Simulation summary

clean (001) surface of monoclinic HfO₂, ordered monolayer of the carboxylic acid C11H5F17O2 (R-COOH → RCOO* + H*, R = 1H,1H,2H,2H-perfluorodecyl, H* on a surface anion); r2SCAN+rVV10 on rev-vdW-DF2 geometries (remark: not checked against measurements; a small difference, which magnifies errors; at one density or more, includes a rearrangement of the surface); differential reaction energy per molecule from 1.90 to 2.53 molecules/nm² (negative = favorable): -3.3 eV; differential reaction energy per molecule from 2.53 to 3.79 molecules/nm² (negative = favorable): -3.0 eV
clean Ru(0001), ordered monolayer of the alkyne C20H38 (R-C≡CH → RCC* + ½ H2, R = octadecyl); r2SCAN+rVV10 on rev-vdW-DF2 geometries (remark: not checked against measurements; a small difference, which magnifies errors); differential reaction energy per molecule from 3.97 to 4.54 molecules/nm² (negative = favorable): -3.3 eV; differential reaction energy per molecule from 4.54 to 5.29 molecules/nm² (negative = favorable): -3.1 eV
clean Cu(111), inhibitor layer of hexamethyldisilazane (bound by SiMe3(NHSiMe3) → Si2C6H18N* + ½ H2), surface cell area 1.48 nm²; r2SCAN+rVV10 (remark: this method missed its lab check on layers' densities and losses; the full layer is unfavourable at 200 °C and 100 Pa; this layer may not form); reaction energy per additional molecule on increasing the coverage from 2 to 2.7 nm⁻²: 0.15 eV; reaction energy per additional molecule on increasing the coverage from 2.7 to 3.4 nm⁻²: 2.06 eV
clean Mo(110), inhibitor layer of isopropanol (bound by iPrOH → C3H7O* + ½ H2), surface cell area 1.54 nm²; r2SCAN+rVV10 (remark: this method missed its lab check on layers' densities and losses); reaction energy per additional molecule on increasing the coverage from 0 to 0.7 nm⁻²: -2.12 eV; reaction energy per additional molecule on increasing the coverage from 0.7 to 1.3 nm⁻²: -2.11 eV; reaction energy per additional molecule on increasing the coverage from 1.3 to 2 nm⁻²: -2.04 eV; reaction energy per additional molecule on increasing the coverage from 2 to 2.6 nm⁻²: -1.96 eV; reaction energy per additional molecule on increasing the coverage from 2.6 to 3.3 nm⁻²: -1.66 eV